Calculated properties

B2GP-PLYP-D3(BJ)//ωB97X-D3(BJ) run on the gas-phase dissociative ionization e⁻ + InMe2(iPr-amd) → InMe(iPr-amd) + CH3⁺ + 2 e⁻, iPr-amd: N,N'-diisopropylacetamidinato (remark: not checked against measurements) finished: thermochemical threshold Eth(0 K) = 12.53 eV
CCSD(T)//ωB97X-D3(BJ) run on the gas-phase dissociative ionization e⁻ + Pt(CO)2(CNMe) → Pt(CO)(CNMe) + CO⁺ + 2 e⁻, CNMe: methyl isocyanide (remark: not checked against measurements) finished: thermochemical threshold Eth(0 K) = 14.67 eV
r2SCAN-D4//ωB97X-D3(BJ) run on the gas-phase dissociative electron attachment e⁻ + SeH(NEt2) → SeH⁻ + NEt2 (remark: not checked against measurements) finished: thermochemical threshold Eth(0 K) = -0.33 eV
B2GP-PLYP-D3(BJ)//ωB97X-D3(BJ) run on the gas-phase dissociative ionization e⁻ + Co(iPr-amd)2 → Co(iPr-amd) + iPr-amd⁺ (rearranged) + 2 e⁻, iPr-amd: N,N'-diisopropylacetamidinato (remark: not checked against measurements; spin-contaminated; an electronic state is unsure) finished: thermochemical threshold Eth(0 K) = 10.18 eV
CCSD(T)//ωB97X-D3(BJ) run on gas-phase dissociative electron attachment e⁻ + ZrH(vinyl)3 → ZrH(vinyl)2⁻ (rearranged) + C2H3 (remark: not checked against measurements; a ground state's spin is unsure) finished: thermochemical threshold Eth(0 K) = 2.73 eV
PBE0-D3(BJ)//ωB97X-D3(BJ) run on the gas-phase dissociative electron attachment e⁻ + Ti(MeCp)H3 → Ti(MeCp)H2 + H⁻ (remark: not checked against measurements) finished: thermochemical threshold Eth(0 K) = 1.70 eV
CCSD(T)//ωB97X-D3(BJ) run on the gas-phase ion-pair formation e⁻ + AcOtBu → (CH3)3COCO⁺ (as loosely held pieces) + CH3⁻ + e⁻, parent molecule: tert-butyl acetate (remark: not checked against measurements) finished: thermochemical threshold Eth(0 K) = 9.67 eV
CCSD(T)//ωB97X-D3(BJ) run on polar dissociation of an isolated WClBr4 molecule to WClBr3⁺ and Br⁻ by electron impact (remark: not checked against measurements; some of this molecule's thresholds have a large triples correction) finished: thermochemical threshold Eth(0 K) = 6.64 eV